Ge1 Hg2 S4 in #121 by hybrid DFT (HSE06) → enthalpy of formation -0.29 eV/atom
Cd2 Sb1 Zr1 in #119 by PET-OMAD-S (machine-learned potential) → enthalpy of formation -0.21 eV/atom
C$_{10}$H$_{10}$Cl$_6$IN$_2$P in #12 by SOGGA (remark: doubtful: it includes the strain energy of another functional's geometry) → enthalpy of formation -0.19 eV/atom
As1 Pb2 Sb3 Sn2 in #12 by DFT (LDA) (remark: doubtful: it includes the strain energy of another functional's geometry) → enthalpy of formation 0.03 eV/atom
Al6 Cu3 Mo1 in #156 by DFT (PBEsol) → enthalpy of formation -0.12 eV/atom
Co3 Cu8 in #12 by DFT (r2SCAN) (remark: doubtful: it includes the strain energy of another functional's geometry) → enthalpy of formation 0.11 eV/atom
Be2 S1 Te1 in #26 by MACE-MPA-0 (machine-learned potential) → enthalpy of formation -0.61 eV/atom
S3 Se1 Si2 in #2, P-1 ordering, 0% unlike pairs by PET-OMat-S (machine-learned potential) (remark: doubtful: it includes the strain energy of another functional's geometry) → enthalpy of formation -0.62 eV/atom
Ge2 S1 Se2 Sn1 in #5, C2 ordering, 56% unlike pairs by LAK (remark: doubtful: it includes the strain energy of another functional's geometry) → enthalpy of formation -0.17 eV/atom
C$_{26}$H$_8$Br$_2$F$_{14}$N$_2$O$_4$ in #2 by r2SCAN+D4 (remark: doubtful: it includes the strain energy of another functional's geometry) → enthalpy of formation -0.73 eV/atom
YTiTaO6 in P42nm by DFT (r2SCAN) → enthalpy of formation -3.44 eV/atom
Ba1 H6 V1 in #148 by GAM (remark: doubtful) → enthalpy of formation 0.26 eV/atom
Ir1 Ni2 W1 in #139 by DFT (PBEsol) → enthalpy of formation -0.13 eV/atom
MgAu5P in P4/mmm by hybrid DFT (HSE06) (remark: doubtful: it includes the strain energy of another functional's geometry) → enthalpy of formation -0.10 eV/atom
Fe1 Nb1 O3 in #167 by DFT (r2SCAN) → enthalpy of formation -2.12 eV/atom
Re6IrCo in P4/mmm by DFT (r2SCAN) → enthalpy of formation -0.01 eV/atom